DFT results

r²SCAN predicts that neutral antisite Ca on the Si sublattice (4-fold site) in Ca2 Cu1 Pt4 Si3 (P$\bar{4}$m2, #115) (30-atom simulation cell) has a density of states within about 0.4 eV of the Fermi level of 0.420 states/eV per atom.
r²SCAN gives a (110) slab of Al1 N1 Zr3 (Cmcm, #63) (9.6 Å slab) a mean distance to the nearest neighbour of 2.326 Å, a distance between the film's outermost nuclei of 8.430 Å and a shortest distance between two atoms of 2.067 Å.
HISS+SOC predicts that a sheet of RhSbSe4 (C2/m) (4 layers) has an electron affinity of 5.08 eV.
HSE gives a neutral vacancy on the In sublattice (site 3 of 3) in As1 Ga4 In3 P6 (Cm, #8) (28-atom simulation cell) (remark: doubtful: the moment doesn't fit the electron count, so bands are partly filled on this k-mesh) a theoretical widest gap near the Fermi level of 0.852 eV, a theoretical gap between filled and empty levels of 0.000 eV, a net spin moment of the cell of 2 μB and a largest spin moment on one atom of 0.465 μB.
r²SCAN gives Sb substituting for Ge in pyrochlore Lu2Ge2O7 (Fd-3m) (1 in 8) a lattice constant a of 9.905 Å, a mean distance from the doped site to its 6 nearest neighbours of 2.070 Å and a change in volume per atom of 2.786 %.
HISS+SOC gives a (110) slab of Rh1 Ru1 V1 Zn1 (F$\bar{4}$3m, #216) (8.4 Å slab) a work function of 4.56 eV.
r²SCAN gives a substitutional Bi impurity at the Sn site (site 1 of 2) in Ni15 Sb1 Sn4 (P4/mmm, #123) (dopant: Bi, 25%) (remark: doubtful: the average over energy may be far from the value at the Fermi level itself, and can even change the other way) a density of states within about 0.4 eV of the Fermi level of 0.646 states/eV per atom.
r²SCAN predicts that a substitutional Mo impurity at the Mn site in Co1 Mn1 Sn1 Ti1 (F$\bar{4}$3m, #216) (sublattice concentration 1/8) has a lattice constant a of 6.055 Å and a change in volume per atom of 1.601 %.
GGA-PBEsol gives a (110) slab of ordered Cd$_{0.5}$Hg$_{0.5}$S (I$\bar{4}$2d, #122) (6.2 Å slab) a theoretical band gap of 1.28 eV.
HSE gives a (100) film of CaAuGa (about 8 Å thick (on the ordered crystal's own axes), with Ba for the outermost Ca) a work function of 2.09 eV.
r²SCAN gives a neutral vacancy on the Si sublattice (next to 2 Ge and 2 Si) in ordered Si$_{0.5}$Ge$_{0.5}$ (R3, #146) (32-atom simulation cell) a mean outward shift of the defect site's first shell of neighbours of -0.353 Å and a largest shift of a host atom of 1.264 Å.
MACE-MPA-0 (machine-learned potential) predicts that a (100) slab of nickel monosilicide (Pmmn, #59) (7.4 Å slab) (remark: doubtful) has a surface energy of 1.67 J/m2.
r²SCAN+rVV10 gives a substitutional Ni impurity at the Al site (site 2 of 2) in Al3 Mg1 Zr12 (P4/mmm, #123) (sublattice concentration 1/6) (remark: doubtful: it includes the strain energy of another functional's geometry) a substitution energy of 1.65 eV.
PET-OMat-S+D3(BJ) (machine-learned potential) predicts that a neutral Ga vacancy (next to 1 Ga and 3 Se) in InGa3Se3S (R3m) (32-atom cell, from the pure elements) has a formation energy of 2.67 eV.
GGA-PBEsol gives a substitutional Ga impurity at the Ge site in Ge1 Hf2 (I4/mcm, #140) (sublattice concentration 1/8) a substitution energy of 0.69 eV.
HISS gives a (110) slab of Al3 Ni1 Pt1 Ru1 (P4mm, #99) (8.6 Å slab) (remark: doubtful) a work function of 4.99 eV.
r²SCAN predicts that a (100) slab of Mn1 Pt2 Sc1 (I4/mmm, #139) (4.1 Å slab) has a density of states within about 0.2 eV of the Fermi level of 0.468 states/eV per atom, a spin polarisation near the Fermi level of -16.14 % and a largest spin moment on one atom of 4.455 μB.
GGA-PBEsol predicts that B2 ErZn has a density of states within about 0.2 eV of the Fermi level of 2.836 states/eV per atom, a mean Fermi velocity of 1.030 10⁵ m/s, a spin polarisation near the Fermi level of -78.15 % and a largest spin moment on one atom of 2.456 μB.
HSE gives Zr2Ag3PdSn2 (Pn-3m) a formation energy of -0.26 eV/atom.
HSE gives S substituting for O (5-fold site) in Ba2LaNbO6 (C2/m) (1 in 24) a theoretical widest gap near the Fermi level of 4.195 eV and a theoretical gap between filled and empty levels of 4.195 eV.
r²SCAN+D3(BJ)-ATM+SOC gives a neutral vacancy on the Sr sublattice (next to 3 La, 12 Pt and 1 Sr) in La1 Pt8 Sr3 (Cm, #8) (36 atoms per supercell, pure elements as reference) (remark: doubtful: it includes the strain energy of another functional's geometry) a formation energy of 1.82 eV.
PET-OMat-S (machine-learned potential) predicts that Bi1 Ir1 Y1 (P$\bar{6}$2m, #189) has a bulk modulus of 107 GPa.
GGA-PBEsol predicts that a (010) slab of lead(II) titanate (C2/m, #12) (5.7 Å slab) has a theoretical band gap of 2.28 eV.
DFT-LDA predicts that Hf2S3Se (Pm) has a theoretical smallest direct gap of 0.806 eV.
r²SCAN+SOC gives Li substituting for Zn in SrAu3Zn2 (P6/mmm) (25% Li) (remark: doubtful) a density of states within about 0.4 eV of the Fermi level of 0.349 states/eV per atom.
r²SCAN gives a (001) slab of F3 In1 Li1 (P$\bar{1}$, #2) (13.2 Å slab) a theoretical band gap of 0.00 eV.
r²SCAN predicts that Ga4 In1 Mg11 Y16 (I4/mmm, #139) has a lattice constant a of 7.471 Å and a lattice constant c of 29.99 Å.
HISS predicts that a (100) slab of Bi2 Cu1 U1 (P4/nmm, #129) (9.0 Å slab) (remark: not the ground state) has a net magnetic moment of 0.72 μB/atom.
GGA-PBEsol gives a (110) film of ordered In$_{0.5}$Ga$_{0.5}$Bi (approximately 13 Å thick, indexed in the ordered unit cell, with Sb on the outermost Bi sites) (remark: doubtful) a density of states within about 0.2 eV of the Fermi level of 0.415 states/eV per atom.
HSE gives a (001) film of Ge2 Mo1 Si4 Ti2 (thickness ≈ 13 Å, indices referred to the ordered cell) a density of states within about 0.2 eV of the Fermi level of 0.500 states/eV per atom.
r²SCAN gives ordered Hf$_{0.8}$Zr$_{0.2}$Co (P4/mmm, #123) (remark: doubtful) a density of states within about 0.2 eV of the Fermi level of 0.460 states/eV per atom and a spin polarisation near the Fermi level of 68.80 %.
HSE03 gives As1 Fe2 Nb1 P1 Zr1 (Pmn2$_{1}$, #31) a theoretical band gap of 0.00 eV.